O vacancy with added 2 F near the interface of amorphous Al2O3 on β-Ga2O3(-201), 1.1 Å into the amorphous Al2O3 from interface 1 | HSE06 hybrid DFT (remark: one site in one model; not checked against measurements) | binding energy (positive if bound) relative to 2 separate atoms of interstitial F 5.2 Å into the amorphous Al2O3 (Fermi level at the CBM of β-Ga2O3): 3.56 eV
an O vacancy with added 2 F near the interface of Al2O3 on GaN(0001), 0.8 Å into the amorphous Al2O3 from interface 1, the Ga face, (0001), of GaN against Al2O3 | r2SCAN meta-GGA (remark: one site in one model; not checked against measurements) | binding energy (positive if bound) relative to 2 separate atoms of interstitial F 5.2 Å into the amorphous Al2O3 (Fermi level at the CBM of GaN): 0.31 eV
an O vacancy with added 2 F near the interface of amorphous Al2O3 on bixbyite In2O3(001), 5.2 Å into the amorphous Al2O3 from interface 1 | HSE06 hybrid DFT (remark: one site in one model; a nearby site is lower; a lower state of another sort isn't counted; a lower structure may be missing; not checked against measurements) | binding energy (positive if bound) relative to 2 separate atoms of interstitial F 5.2 Å into the amorphous Al2O3 (Fermi level at the VBM of bixbyite In2O3): 0.71 eV | binding energy (positive if bound) relative to 2 separate atoms of interstitial F 5.2 Å into the amorphous Al2O3 (Fermi level at mid-gap of bixbyite In2O3): 3.41 eV